Simulation summary

At the PET-OMat-S (machine-learned potential) level, HfNb2Mn3 (P4/mmm) shows a volume per atom of 14.9 Å^3/atom.
According to DFT-PBEsol, InAlO3 (R3m) has a lowest zone-center optical phonon frequency (negative if imaginary) of 180.1 cm⁻¹, a direction-averaged optical dielectric constant of 4.011, a lattice thermal conductivity at 300 K, averaged over x, y and z of 28.17 W/(m·K), a lattice thermal conductivity perpendicular to the c axis at 300 K of 30.10 W/(m·K), a κph ∥ c at 300 K of 24.32 W/(m·K) and an average lattice thermal conductivity of the isotopically pure crystal at 300 K of 28.23 W/(m·K).
According to DFT-HSE06, LiCdPTe₄ (I4̄) (uniaxial [110] strain of -1.6%) has a lattice parameter c of 10.66 Å, a ρ_calc of 4.590 g/cm³, a mean nearest-neighbour (NN) spacing of 2.552 Å, a shortest Cd nearest-neighbour distance of 2.836 Å, a maximum distance from Cd to its first-shell neighbors of 2.839 Å and an average transverse strain of 0.528 %.
According to DFT-r2SCAN, RuPt₂Zn (I4̄m2) has a resistivity–mean free path product in the basal plane of 15.54 10⁻¹⁶ Ω m² and a c-axis resistivity scaling figure of merit (ρ0λ) of 19.85 10⁻¹⁶ Ω m².
At the DFT-r2SCAN level, CuGa₃Bi₂Te₂ (P4̄m2) (remark: doubtful) shows a κph ∥ c at 300 K of 7.329 W/(m·K).
According to mTASK, MnCuZn₆ (P4/mmm) has a magnetization M of 0.49 μB per atom.
At the optB88-vdW level, PbGe₄Si (P3m1) shows a theoretical E_gap of 0.00 eV.
At the DFT-r2SCAN level, Cr₃Mo₂WB₆ (C2) shows a ρ_calc of 8.848 g/cm³, a mean nearest-neighbour (NN) spacing of 2.022 Å, a unit cell dimension a of 6.726 Å, a unit-cell edge length b of 8.170 Å, a lattice parameter c of 4.275 Å and a conventional unit-cell parameter β of 107.6 °.
According to BLYP, Mo₄CoSi (I422) has a theoretical E_gap of 0.00 eV.
At the BLYP level, TiVCo₂Sb₂ (P4̄m2) shows a volume per atom of 17.6 Å^3/atom.
According to DFT-r2SCAN, Ni2In-type CaH₂ (input structure in space group P63/mmc) has a relative energy vs. the Pnma polymorph of 60.92 meV/atom.
At the DFT-PBEsol level, CaMg₂Sb₂ (P3̄m1) (remark: without LO-TO splitting) shows an ω_max(Γ) of 244 cm⁻¹.